Within HSE06 on r2SCAN geometries, a Ga atom (bonded to 4 O; 3.99 Å from the defect) at an O vacancy holding one H (charge +1; as H on metal; the missing O was bonded to 3 In and 1 Zn; nearest metals In at 1.9 Å, In at 2.2 Å, In at 2.3 Å, Ga at 3.5 Å and Zn at 3.5 Å) in amorphous In-Ga-Zn oxide (In:Ga:Zn = 2:1:1) (remark: such values missed their lab check; a learned potential made the glass; includes a lasting rearrangement of the glass) is found to have a quadrupole coupling C_Q of ⁷¹Ga of 18.5 MHz. Within r2SCAN+rVV10, wurtzite Al0.75Sc0.25N with Hf on 18.8% of the cation sites and compensating vacancies on 6.25% of the cation sites (stress-free, one quasi-random Al24Sc12Hf9N48 cell) is found to have a volume per cation site of 23.46 Å³, a c/a ratio of 1.348 and a mean internal parameter u of 0.4531. Within ωB97M(2)//PBE0-D3(BJ), the gas-phase reaction SiCpH3 → SiCpH2 + H is found to have a bond dissociation enthalpy at 298 K of 386.0 kJ/mol. An O atom (bonded to 2 In and 1 Ga; 3.08 Å from the defect) at an O vacancy (charge +2; the missing O was bonded to 3 Ga; nearest metals Ga at 1.7 Å, Ga at 2.1 Å, Ga at 2.7 Å, Ga at 2.7 Å and In at 3.3 Å) in amorphous InGaZnO4 (cooled at 3 K/ps) was studied in r²SCAN (remark: such values missed their lab check; a learned potential made the glass; includes a lasting rearrangement of the glass), where its quadrupole coupling C_Q of ¹⁷O equals -5.44 MHz and its field-gradient asymmetry η equals 0.54. MoCl5 adsorbed on a full inhibitor layer of HCOOH (bound by HCOOH → CHO2* + ½ H2; 7.2 per nm²) on bare Mo(110) (1.54 nm² cell) was studied in r2SCAN+rVV10 (remark: the adsorbed precursor is ionized, so this holds only at about one per cell), where its shortest distance from the molecule's Cl to an inhibitor's H equals 2.62 Å, its height of the precursor's Mo above the undisturbed layer's top heavy atom equals 3.3 Å and its net Bader charge of the adsorbed molecule equals -0.79 e. Within GGA-PBEsol, an uncharged 180° domain wall in an SnS-type monolayer of SnTe (at +4% strain along the armchair axis with the other axis held, started on a row with an upper metal, two walls per 10 cells) (remark: not checked against measurements; the walls overlap; the wall may be at a saddle, and functionals differ widely) is found to have a wall energy (negative if stripes are preferred) of 9.51 meV/Å and a peak polar displacement between the walls as a share of the uniform layer's of 0.23. Within PBEsol on rescaled r2SCAN geometries, the Mn-F complex (substitutional Mn and off-center substitutional F on two Al sites) in Al (aluminum) in #225 (108-site cell, d_pair = 4.40 Å, site-to-site distance 4.88 Å, 1 host neighbor in common, CN(F–Al) = 3) (remark: the same calculation in r2SCAN missed its lab check on indium's pairs in Cu and Ag; takes r2SCAN's k-mesh correction, which is too large for this functional; may include binding to the vacancy beside F; may not be converged with the k-mesh) is found to have a binding energy (positive if they attract) of 0.060 eV. Within harmonic transition-state theory on r2SCAN+rVV10//rev-vdW-DF2, the reaction POF3* → PF3* + O* on Ir(111) precovered with 2.9 PF3 per nm² (periodic surface cell of 1.03 square nanometres) (remark: the same calculation in rev-vdW-DF2 missed its lab check on clean surfaces' barriers; any barrier to entering the layer is left out) is found to have a log10 of the reaction probability per collision from the gas (300 °C, if the layer doesn't block it) of 0.0. Within r2SCAN + Kubo-Greenwood on PBEsol geometries, randomly placed P atoms on Co sites in Co in P63/mmc (3.1 per 100 lattice sites, begun with parallel moments, atoms at rest, averaged over directions) (remark: not checked against measurements; this functional tends to overestimate metals' moments) is found to have a residual resistivity of one spin channel alone (spin parallel to the starting moments) of 52 μΩ cm and a residual resistivity of one spin channel alone (spin antiparallel to the starting moments) of 92 μΩ cm. Within DD-r2SCAN, antisite C on the Si sublattice neighboring interstitial H (C(Si)–H(i)) in 4H-silicon carbide (lowest-energy structure taken separately for each charge) (remark: not checked against measurements) is found to have a relaxation volume (charge +1, Fermi level at the valence band top) of -3.6 Å³, a relaxation volume (charge +1, Fermi level at the conduction band bottom) of -3.1 Å³, a slope of the formation energy with tensile biaxial strain in the (001) plane (charge +1, Fermi level at the valence band top) of -6 meV/%, a slope of the formation energy with tensile strain under uniaxial stress along [100] (charge +1, Fermi level at the valence band top, minimum over orientations) of -55 meV/% and a slope of the formation energy with tensile strain under uniaxial stress along [100] (charge +1, Fermi level at the valence band top, maximum over orientations) of 103 meV/%. A Li substitutional on Ga (Li(Ga)) in zinc-blende gallium arsenide was studied in HSE, where its distance from the Li atom to its nearest neighbour, As (charge -1) equals 2.39 Å and its displacement of the Li atom from the lattice site (charge -1) equals 0.13 Å. Within ωB97M-V/SMD//B3LYP-D4 with no outer waters, the aqueous conversion of [Zn(H3SiO4)2(H2O)3] (trigonal bipyramidal, singlet, ligand bound by 2 O, protonated at O ×6) to [Zn(H3SiO4)2(H2O)4] (octahedral, singlet, ligand bound by 2 O, protonated at O ×6) (balanced by liquid water; ligand, in any protonation state: silicate) (remark: not checked against measurements) is found to have a standard Gibbs energy change at 25 °C of 5.9 kJ/mol. The reaction F* + aniline → NHPh* + HF on amorphous Si3N4 bearing 4.3 fluorine atoms and 4.3 NH groups per square nanometer (1.16 nm² periodic slab model) was studied in ωB97M-V//r2SCAN+rVV10 (remark: not checked against measurements; its edge-sharing tetrahedra may be unusually reactive; one patch of a glass that a learned potential made; the slab has a lower form), where its reaction energy (from the separated reactants to the adsorbed products) equals 0.43 eV, its reaction energy (from the separated reactants to the separated products) equals 0.67 eV and its desorption energy of the gaseous product equals 0.24 eV. an unsupported (100) nanosheet comprising 8 cationic layers of t-HfO2 (P42/nmc) (indices based on a 3.6 × 3.6 × 5.2 Å unit cell, +3% in-plane biaxial strain, no adsorbates) was studied in PBEsol on r2SCAN+rVV10 geometries (remark: not checked against measurements), where its energy of the equally strained crystal that it was cut from relative to the bulk monoclinic (P21/c) phase without strain equals 186.1 meV per cation. Within r²SCAN, an O vacancy neighboring interstitial H (V(O)–H(i)) in wurtzite zinc oxide (M_tot = 1 μ_B at q = +2, M_tot = 0 μ_B at q = +1, metastable state at q = +1) (remark: one charge is never the lowest (negative U); the pair isn't bound at some charges; one charge would lose its carrier to a band; from an extrapolated curve; such values missed their lab check) is found to have a relaxation energy (charge +2, from the geometry of charge +1) of 0.76 eV and a Huang Rhys factor (charge +2, from the geometry of charge +1) of 51. the gas-phase dissociative ionization e⁻ + TeH(NMe2) → TeH + NMe2⁺ + 2 e⁻ was studied in ωB97M-V//ωB97X-D3(BJ) (remark: not checked against measurements; a ground state's spin is unsure; the ion is taken intact, though it has a lower isomer), where its thermochemical threshold energy at 0 K equals 10.43 eV. Within transition-state theory with Eckart tunneling on ωB97M-V//ωB97X-D3(BJ), the gas-phase abstraction Ir(MeCp)(chd) + NH2 → Ir(cyclo[CH2CHCHCHCHCH])(MeCp) + NH3 (chd: 1,3-cyclohexadiene) (remark: not checked against measurements) is found to have a log10 of the reaction probability per collision (100 °C, high-pressure limit) of -6.5, a log10 of the reaction probability per collision (200 °C, high-pressure limit) of -6.1, a log10 of the reaction probability per collision (300 °C, high-pressure limit) of -5.9 and a log10 of the reaction probability per collision (400 °C, high-pressure limit) of -5.7. Interstitial F in cristobalite-like GeSe2 in I-42d was studied in DD-RSH-CAM, where its distance from the F atom to its nearest neighbour, Ge (charge +1) equals 1.74 Å and its distance from the F atom to its nearest neighbour, Ge (charge -1) equals 1.82 Å. NaTl-type LiZn in Fd-3m (r2SCAN structure) was studied in HSE06 + Boltzmann transport with a constant mean free path (remark: the same calculation in r2SCAN missed its lab check), where its ordinary weak-field Hall coefficient at 295 K (negative if electron-like) equals 0.514 ×10⁻¹⁰ m³/C. the gas-phase reaction GeCl3(OCH2CF3) → GeCl3 + OCH2CF3 was studied in r2SCAN-D4//PBE0-D3(BJ) (remark: not checked against measurements), where its bond dissociation enthalpy at 298 K equals 326.1 kJ/mol. Within HISS, one F atom replacing one O atom in amorphous In-Ga-Zn oxide (In:Ga:Zn atomic ratio 3:1:1) (first shell of the O site before the defect is introduced: Zn at 2.07 Å, In at 2.12, 2.16 and 2.22 Å) (remark: a learned potential made the glass; not checked against measurements; one site in one model) is found to have a reaction energy of filling the O vacancy (negative if favourable) (from ½F2, charge 0 when empty and +1 when filled, Fermi level at the conduction band minimum) of -4.91 eV and a reaction energy of filling the O vacancy (negative if favourable) (from ½F2, charge +2 when empty and +1 when filled, Fermi level at the conduction band minimum) of -5.54 eV. Within rev-vdW-DF2, Pt3Si in C2/m is found to have an energy of a Pnma structure above this one of 0.009 eV/atom. the gas-phase reaction Y(iPr)Cl2 → YCl2 + iPr was studied in a collision-limit estimate on CCSD(T)//PBE0-D3(BJ) (remark: not checked against measurements), where its log10 of an upper bound on the high-pressure rate constant in s⁻¹ (200 °C) equals -9.2, its log10 of an upper bound on the high-pressure rate constant in s⁻¹ (300 °C) equals -4.2 and its log10 of an upper bound on the high-pressure rate constant in s⁻¹ (400 °C) equals -0.7. Within PBEsol + Landauer transport, the asymmetric 33.6° grain boundary (-2 -13 5)/(-3 -3 2) (Σ33) in fcc Cu (remark: the same calculation in r2SCAN missed its lab check) is found to have a specific resistance of 0.205 fΩ m², a mean electron reflection probability (incident from the (-2 -13 5) grain) of 20.0 %, a mean electron reflection probability (incident from the (-3 -3 2) grain) of 17.7 % and a Landauer conductance per area of 0.9180 ×10¹⁵ S/m². Within LC-ωPBE-D3(BJ)/SMD//B3LYP-D4 with no outer waters, the aqueous half-reaction [CrO2Cl2(H2O)2] + 3 H⁺ + 3 e⁻ ⇌ [CrCl2(OH)(H2O)3] (remark: the same calculation in ωB97M-V/SMD missed its lab check; the method's mean absolute error on like measurements is 0.44 V) is found to have a standard reduction potential vs SHE of 1.72 V. Within rev-vdW-DF2 with HSE06 band edges, a B substitutional on Al (B(Al)) in zinc-blende aluminum arsenide (chemical potentials referenced to the elemental phases) (remark: not checked against measurements) is found to have a formation energy with Fermi level in mid gap of 1.93 eV and a most stable charge with Fermi level in mid gap of 0.00 e. the gas-phase protolysis Ru(C2H5)Cp(CO)2 + CH3CH(CH3)OH → Ru(CH3CH(CH3)O)Cp(CO)2 + C2H6 was studied in PBE0-D3(BJ)//ωB97X-D3(BJ) (remark: the same calculation in ωB97M-V missed its lab check on activation energies), where its activation enthalpy at 298 K (from separated reactants, singlet path) equals 199.4 kJ/mol. An F atom (bonded to B, and to Al of the surface; one of 2 alike) of intact adsorbed BF3 on amorphous Al2O3 with 7.2 F per nm² (coverage 0.90 per nm²) was studied in r2SCAN ΔSCF on r2SCAN+rVV10 geometries (remark: not checked against measurements; one small patch, and a learned potential made the glass; the surface is metastable, as it has a lower form; a bond of the surface opens), where its core-level F 1s binding-energy shift (relative to F bonded to B in gaseous BF3) equals -1.29 eV, its initial-state part of the F 1s shift (relative to F bonded to B in gaseous BF3) equals 0.52 eV and its final-state (screening) part of the F 1s shift (relative to F bonded to B in gaseous BF3) equals -1.81 eV. the surface reaction SiCl2OH_ads → SiCl2_ads + OH_ads on tetragonal WSi2(112), Si termination was studied in harmonic transition-state theory on optB88-vdW//rev-vdW-DF2 (remark: the same calculation in rev-vdW-DF2 missed its lab check on barriers; no saddle, as the path falls straight to the products), where its log10 of the forward rate constant in s⁻¹ (200 °C) equals 13.0, its log10 of the forward rate constant in s⁻¹ (300 °C) equals 13.0, its log10 of the forward rate constant in s⁻¹ (400 °C) equals 13.0 and its log10 of the backward rate constant in s⁻¹ (300 °C, per site at unit coverages) equals 10.7. A Zn atom (bonded to 4 O; 3.38 Å from the defect) at an O vacancy holding one H (charge -1; as H on metal; the missing O was bonded to 1 In, 1 Ga and 2 Zn; nearest metals Zn at 2.0 Å, Ga at 2.0 Å, In at 2.1 Å, Zn at 2.3 Å and Zn at 3.4 Å) in amorphous In-Ga-Zn oxide (In:Ga:Zn = 1:1:2) was studied in HSE06 on r2SCAN geometries (remark: such values missed their lab check; a learned potential made the glass; it may ionize in a larger cell; metals trap two of the electrons, and in HSE06 such forms are almost never as stable as charge +1), where its quadrupole coupling C_Q of ⁶⁷Zn equals 25.5 MHz. Within GGA-PBEsol, Y- and Mo-codoped o-ZrO2 (Pca2₁), Y at 12.5% and Mo at 6.25% of the cation sublattice (fully relaxed, one Zr26Y4Mo2O64 SQS, uniform switching through the tetragonal P4_2/nmc structure) (remark: the same calculation in r2SCAN+rVV10 missed its lab check; probably an upper bound; real films switch at far lower fields) is found to have an intrinsic coercive field from the path's steepest slope (forward) of 9.0 MV/cm and an intrinsic coercive field from the path's steepest slope (backward) of 10.2 MV/cm. Within HSE, an O vacancy near the amorphous Al2O3/β-Ga2O3(-201) interface (site in the amorphous Al2O3 film, 1.9 Å off interface 2, CN = 3 (Al)) (remark: one site in one model; a lower structure may be missing; this method missed its lab check) is found to have an effective correlation energy U (charge +1) of -1.28 eV.